compound & symmetry & case & functional & remark & result \\
\hline
C6Br4O6Ru2 & C2/m, monoclinic & +1.2% shear strain between [100] and [010] & PET-OMat-S+D3(BJ) (machine-learned potential) & - & strain-induced change in total energy 0.023 meV atom⁻¹; shear stress σ_s 0.049 GPa \\
YSc3In2N6 & Amm2, orthorhombic & -1.2% biaxial strain in the (001) plane & r²SCAN & - & strain-induced change in total energy 4.457 meV atom⁻¹; mean in-plane stress (negative in compression) -4.545 GPa \\
Al5PSb4 & R3m & +1.5% biaxial strain in the (0001) plane, other dimensions held & PET-MAD-S 1.6+D3(BJ) (machine-learned potential) & - & strain-induced change in total energy 5.239 meV atom⁻¹; mean in-plane stress (negative in compression) 1.960 GPa \\
Sr2Sc2O5 & P4/mmm, tetragonal & -3% uniaxial strain along [100], other dimensions held & PBEsol & - & strain-induced change in total energy 7.176 meV atom⁻¹; uniaxial stress σ (positive in tension) -5.115 GPa \\
Pd6Se & R-3m, rhombohedral & -1% uniaxial strain along [1-100] & PBEsol & - & strain-induced change in total energy -0.005 meV atom⁻¹; uniaxial stress σ (positive in tension) -0.130 GPa \\
Ba3Au2Zn2P4 & P-3m1, trigonal & -3% biaxial strain in the (0001) plane, other dimensions held & MACE-MPA-0 (machine-learned potential) & - & strain-induced change in total energy 22.73 meV atom⁻¹; mean in-plane stress (negative in compression) -5.388 GPa \\
Ni2SnSb & P-6m2 & +2.25% biaxial strain in the (11-20) plane & PET-OMat-S (machine-learned potential) & - & strain-induced change in total energy 7.275 meV atom⁻¹; mean in-plane stress (negative in compression) 2.865 GPa \\
Ga2CrTeO8 & Cmmm, orthorhombic & -1.2% biaxial strain in the (001) plane & r²SCAN & doubtful: two programs disagree under PBEsol & strain-induced change in total energy 3.964 meV atom⁻¹ \\
Cd3Hg2Se2Te3 & Cm, monoclinic & -0.8% biaxial strain in the (001) plane & r²SCAN & - & strain-induced change in total energy 1.151 meV atom⁻¹; mean in-plane stress (negative in compression) -0.620 GPa \\
wurtzite InP & P63mc & +0.75% shear strain between [0001] and [1-100] & GFN1-xTB (tight binding) & - & strain-induced change in total energy 0.097 meV atom⁻¹; shear stress σ_s 0.152 GPa \\
Cd4SeTeS2 & Amm2 & +1.6% biaxial strain in the (100) plane, other dimensions held & PBEsol & - & strain-induced change in total energy 4.654 meV atom⁻¹; mean in-plane stress (negative in compression) 1.804 GPa \\
L12 Pt3Ag & - & +1% uniaxial strain along [110], other dimensions held & PET-OMAD-S (machine-learned potential) & - & strain-induced change in total energy 1.482 meV atom⁻¹; uniaxial stress σ (positive in tension) 3.073 GPa \\
Cd2Zn4STe2Se3 & Cm, monoclinic & -1% biaxial strain in the (001) plane & PET-MAD-S 1.6 (machine-learned potential) & - & strain-induced change in total energy 1.717 meV atom⁻¹; mean in-plane stress (negative in compression) -1.070 GPa \\
ZrTiCo2 & Fm-3m & -2.4% biaxial strain in the (111) plane & PET-OMat-S (machine-learned potential) & - & strain-induced change in total energy 9.126 meV atom⁻¹; mean in-plane stress (negative in compression) -3.422 GPa \\
Ba3Mg3In2Ga & P-62m, hexagonal & +3% biaxial strain in the (11-20) plane & SevenNet-0 (machine-learned potential) & - & strain-induced change in total energy 4.577 meV atom⁻¹; mean in-plane stress (negative in compression) 0.701 GPa \\
C6H6N4O2 & P-1, triclinic & +2% biaxial strain in the (100) plane & rVV10 & - & strain-induced change in total energy 0.848 meV atom⁻¹; mean in-plane stress (negative in compression) 0.795 GPa \\